DFT results

LiSrH2Br (P4mm) | r2SCAN | net magnetization 0.00 μB/atom
NaIr3O9 (P-3m1) | r²SCAN, from the Fermi surface | average Drude plasma frequency 2.40 eV
cesium hexafluorobromate (R-3) | HSE06 | calculated min. direct gap 5.24 eV
AcGaGeO5 (Pbam) | r²SCAN, averaged at 300 K | average hole effective mass 1.61 m0
Ti4AlC2P (P-6m2) | phonons alone in PBEsol, at 300 K | electron MFP at 300 K 6.3 nm
RhCuBe2 (Fm-3m) | PBEsol | D_calc 7.72 g/cc | density of states at the Fermi energy 0.32 per eV per atom
La2ThIn (P4/mmm) | r²SCAN+rVV10 | net magnetization 0.00 μB/atom
iodyl fluoride (Cc) | r2SCAN | mean atomic volume 17.1 Å3/atom
ReAl (P4/nmm) | r²SCAN+rVV10, from the Fermi surface | average Drude plasma frequency 2.15 eV
NaOs3O9 (P-3m1) | PBEsol | net magnetization 0.00 μB/atom
Nb2Se3 (P21/m) | r²SCAN+rVV10, for the best-conducting or the mean polarisation (remark: above a zero of ε1 at 1.44 eV that is too damped to count) | lowest plasmon energy (best-conducting or mean polarization) 21.64 eV
Li2Zn3Ga (P63/mmc) | r2SCAN | mean atomic volume 15.5 Å3/atom